{"compound": "an O vacancy near the interface of amorphous Al2O3 on amorphous In3GaZn2O8", "system": "0.4 Å into the amorphous Al2O3 from interface 1, at a site bonded to 3 Al", "method": "HSE", "remark": "one site in one model; one charge is only metastable; not converged with the cell's size; a lower structure may be missing; this method missed its lab check", "(+2/+1) charge transition level above the a-In₃GaZn₂O₈ VBM [eV]": 5.04, "conduction band minimum of amorphous In₃GaZn₂O₈ minus the (+2/+1) charge transition level [eV]": -2.78, "(+2/+1) charge transition level above the a-Al₂O₃ VBM [eV]": 4.89, "conduction band minimum of amorphous Al₂O₃ minus the (+2/+1) charge transition level [eV]": 0.55, "(+2/0) charge transition level above the a-In₃GaZn₂O₈ VBM [eV]": 3.93, "conduction band minimum of amorphous In₃GaZn₂O₈ minus the (+2/0) charge transition level [eV]": -1.67}
{"compound": "an O vacancy with added N near the interface of amorphous HfO2 on amorphous In3GaZn2O8", "system": "0.0 Å into the amorphous HfO2 from interface 2", "method": "HISS", "remark": "one site in one model; includes a wider rearrangement of the stack; the same calculation in HSE06 missed its lab check", "(+4/+3) charge transition level above the a-In₃GaZn₂O₈ VBM [eV]": 1.60, "(+3/+2) charge transition level above the a-In₃GaZn₂O₈ VBM [eV]": 1.82}